Task: estimate the r²SCAN result for a (112)-oriented surface of BaCa$_2$Au$_4$ (Immm, orthorhombic).
Answer: non-dissociative H$_2$ adsorption energy with the r2SCAN functional -0.07 eV

Q: What does r²SCAN give for a (011)-oriented surface of NaSr$_2$Ga$_7$ (C222, orthorhombic)?
A: The non-dissociative H$_2$ adsorption energy with the r2SCAN functional is -0.09 eV.

Task: estimate the r²SCAN result for a (010)-oriented surface of TiGaGe (Cmcm, orthorhombic).
Answer: non-dissociative H$_2$ adsorption energy with the r2SCAN functional -0.31 eV

Task: estimate the r²SCAN result for the (011) surface of Na4TiO4 (P-1).
Answer: non-dissociative H$_2$ adsorption energy with the r2SCAN functional -0.14 eV

Task: estimate the r²SCAN result for a (100)-oriented surface of ZnBeSi$_2$N$_4$ (I-4, tetragonal).
Answer: non-dissociative H$_2$ adsorption energy with the r2SCAN functional -0.14 eV

Q: What does r²SCAN give for a (0001)-oriented surface of InRu$_2$O$_6$ (P-3m1, trigonal)?
A: The non-dissociative H$_2$ adsorption energy with the r2SCAN functional is -0.06 eV.

Q: What does r²SCAN give for a (001)-oriented surface of Ba$_2$MoO$_4$ (I4/mmm, tetragonal)?
A: The non-dissociative H$_2$ adsorption energy with the r2SCAN functional is -0.10 eV.

Q: What does r²SCAN give for the (11-20) surface of Zn3InGaO6 (R3m)?
A: The non-dissociative H$_2$ adsorption energy with the r2SCAN functional is -0.12 eV.

Task: estimate the r²SCAN result for the (101) surface of La2S3 (Pnma).
Answer: non-dissociative H$_2$ adsorption energy with the r2SCAN functional -0.22 eV

Task: estimate the r²SCAN result for a (110)-oriented surface of LaMg$_3$ (Fm-3m, cubic).
Answer: non-dissociative H$_2$ adsorption energy with the r2SCAN functional -0.22 eV

Task: estimate the r²SCAN result for a (11-20)-oriented surface of 10H-zinc sulfide (P6$_3$mc, hexagonal).
Answer: non-dissociative H$_2$ adsorption energy with the r2SCAN functional -0.07 eV

Task: estimate the r²SCAN result for a (100)-oriented surface of BeZnGe$_2$As$_4$ (I-4, tetragonal).
Answer: non-dissociative H$_2$ adsorption energy with the r2SCAN functional -0.07 eV

Task: estimate the r²SCAN result for a (001)-oriented surface of scheelite-type zirconium germanate.
Answer: non-dissociative H$_2$ adsorption energy with the r2SCAN functional -0.08 eV

Q: What does r²SCAN give for a (001)-oriented surface of SrGaAs (Pnma, orthorhombic)?
A: The non-dissociative H$_2$ adsorption energy with the r2SCAN functional is -0.09 eV.

Task: estimate the r²SCAN result for a (01-12)-oriented surface of tricalcium uranate (R-3, rhombohedral).
Answer: non-dissociative H$_2$ adsorption energy with the r2SCAN functional -0.19 eV

Q: What does r²SCAN give for a (112)-oriented surface of MoMn$_2$B$_4$ (Immm, orthorhombic)?
A: The non-dissociative H$_2$ adsorption energy with the r2SCAN functional is -0.12 eV.